rSCAN predicts that AlNi2Ca in R-3m has a formation energy of -0.37 eV per atom. DFT-PBEsol predicts that RbAu in Fm-3m (remark: without LO-TO splitting) has a highest zone-center phonon of 68 cm⁻¹. DFT-r2SCAN gives GaBiF6 in R-3 an electron effective mass of 0.75 electron masses. HSE06+BSE predicts that Zn2MgF6 in P-31m has a binding energy of the lowest direct exciton of 1.650 eV, an energy of the lowest bright exciton of 6.021 eV and a refractive index at 589 nm with excitons of 1.546. HSE06+D3(BJ) predicts that V2CAs2 in C2/m has a density of states within about 0.4 eV of the Fermi level of 0.392 states/eV per atom. DFT-PBEsol predicts that GaZn3Ba2 in Pmm2 (remark: without LO-TO splitting) has a highest zone-center phonon of 176 cm⁻¹. HSE06+D3(BJ) predicts that Ga2Ag2S3Se in R3m has a theoretical band gap of 0.00 eV. MS-PBEl predicts that Ir3Si2 in P-3m1 has a theoretical band gap of 0.00 eV. DFT-r2SCAN predicts that Zr4CO in P2/m has an elastic Debye temperature of 376.2 K. MACE-MPA-0 (machine-learned potential) predicts that Al4Si in I4/m has a formation energy of 0.08 eV per atom. GFN1-xTB (tight binding) predicts that Nb6Cr in C2/m (+0.5% uniaxial strain along [100]) has a volume of 17.5 Å³ per atom. DFT-r2SCAN predicts that Mg2Cd2S3Se in Pmm2 has a theoretical smallest direct gap of 2.304 eV.